Formula & System & Method & Remark & E$_{TS}$ relative to the gas-phase reactant [eV] \\
\hline
bond scission of adsorbed SiHF$_{3}$ that gives SiHF$_{2}$* and F* on iridium (211) & - & RPBE//rev-vdW-DF2 & it probably has a faster way to split; DFT didn't follow the whole path & 1.15 \\
reaction iPr-dad* → CH3CH(CH3)NCHCHNC(CH3)CH3* + H* on Ni/Si-terminated NiSi(111) & iPr-dad: 1,4-diisopropyl-1,4-diazabutadiene & RPBE//rev-vdW-DF2 & - & 0.05 \\
reaction Al(CH3)2Cl* → Al(CH3)2* + Cl* on Al-terminated θ-CuAl2(001) precovered with 2.2 acac per nm² & 1.83 nm² cell, acac: acetylacetonate & rev-vdW-DF2 & this method missed its lab check on clean surfaces' barriers; the layer has a lower arrangement that the search missed; the saddle has no imaginary mode on a rigid slab; the surface itself rearranges; any barrier to entering the layer is left out & -0.73 \\
reaction Rh(acac)(cod)* → Rh(cod)* + acac* on Rh(111) precovered with 10.2 H per nm² & 1.57 nm² cell, acac: acetylacetonate, cod: 1,5-cyclooctadiene & r2SCAN+rVV10//rev-vdW-DF2 & the same calculation in rev-vdW-DF2 missed its lab check on clean surfaces' barriers; any barrier to entering the layer is left out; DFT didn't follow the whole path; the slab's lower magnetic state isn't used & -2.58 \\
reaction Ru(acac)2(CO)2* → Ru(acac)(CO)2* + acac* on Ru(0001) precovered with 1.9 acac per nm² & 1.59 nm² cell, acac: acetylacetonate & RPBE//rev-vdW-DF2 & a lower path may have been missed; any barrier to entering the layer is left out; DFT didn't follow the whole path & 3.04 \\
N$_{2}$H$_{4}$* → 2 NH$_{2}$* on Cl-precovered Mo(110) (8.9 Cl/nm²) & periodic surface cell of 1.12 square nanometres & RPBE//rev-vdW-DF2 & the layer rearranges into a higher form than its reference, and a lower one may exist; any barrier to entering the layer is left out & 1.57 \\
the reaction SiCl2F2* → SiClF2* + Cl* on Si-terminated C54-TiSi2(111) & - & RPBE//rev-vdW-DF2 & - & 1.04 \\
the reaction Al(CH3CH(CH2)CH3)2(Me-amd)* → Al(CH3CH(CH2)CH3)2* + Me-amd* on Al/Ni-terminated NiAl(110) & Me-amd: N,N'-dimethylacetamidinate & RPBE//rev-vdW-DF2 & - & 0.90 \\
elementary step Si$_{3}$H$_{8}$* → SiH$_{3}$SiH$_{2}$SiH$_{2}$* + H* on Si-terminated MoSi$_{2}$(10-11) (hexagonal phase) & - & RPBE//rev-vdW-DF2 & the saddle has no imaginary mode on a rigid slab; the saddle is mainly another motion than the bond's breaking & 0.72 \\
the reaction Ni(iPr-amd)2* → Ni(iPr-amd)* + iPr-amd* on Ni-terminated δ-Ni2Si(100) (axes b < a < c) & iPr-amd: N,N'-diisopropylacetamidinate & RPBE//rev-vdW-DF2 & DFT didn't follow the whole path & 0.52 \\
AlF$_{2}$I* dissociation to AlFI* + F* on the IrAl(110) surface exposing both Al and Ir & - & r2SCAN+rVV10//rev-vdW-DF2 & the same calculation in rev-vdW-DF2 missed its lab check & -1.69 \\
elementary step cyclo[C(CH$_{2}$CH$_{3}$)(SiCl$_{3}$)CHCHCHCH]* → C5H4Et* + SiCl$_{3}$* on the silicon-terminated NiSi$_{2}$(111) surface & - & RPBE//rev-vdW-DF2 & - & 1.60 \\
fragmentation of surface-bound AlCp(N(CH$_{3}$)$_{2}$)2 into Al(N(CH$_{3}$)$_{2}$)2 and cyclopentadienyl adsorbates on the aluminum/cobalt-terminated (110) facet of CoAl & - & rev-vdW-DF2 & this method missed its lab check & -2.97 \\
SiH$_{3}$F* ⟶ SiH$_{2}$F* + H* at the Si-terminated (011) facet of PtSi (lattice constants b < a < c) & - & RPBE//rev-vdW-DF2 & - & 0.58 \\
loss of one Br atom from adsorbed SiBr$_{2}$Cl$_{2}$ to the surface, forming SiBrCl$_{2}$* and Br*, on Si-terminated WSi$_{2}$(112) in the tetragonal phase & - & RPBE//rev-vdW-DF2 & - & 0.84 \\
dissociation of adsorbed CH$_{3}$CH(CH$_{3}$)CH(CH$_{3}$)CH$_{3}$ into CH$_{3}$CH(CH$_{3}$)C(CH$_{3}$)CH$_{3}$* and H* on Al-terminated RuAl(100) & - & RPBE//rev-vdW-DF2 & - & 2.33 \\
surface step SiF$_{3}$CH$_{3}$(ads) → SiF$_{2}$CH$_{3}$(ads) + F(ads) on CsCl-structured RuSi(110) with mixed Ru/Si termination & - & RPBE//rev-vdW-DF2 & - & 1.69 \\
scission of AlH$_{2}$I* into AlH$_{2}$* and I* on γ-TiAl(110) terminated by Al & - & optB88-vdW//rev-vdW-DF2 & the same calculation in rev-vdW-DF2 missed its lab check & -1.82 \\
C$_{2}$H$_{6}$* dissociation to C$_{2}$H$_{5}$* + H* on the CoSi$_{2}$(110) surface exposing both Co and Si & - & RPBE//rev-vdW-DF2 & - & 1.28 \\
dissociation of adsorbed CH$_{3}$CH$_{2}$CH$_{3}$ into CH$_{3}$CH$_{2}$CH$_{2}$* and H* on Al-terminated Al$_{3}$Ta(110) & - & RPBE//rev-vdW-DF2 & - & 1.97 \\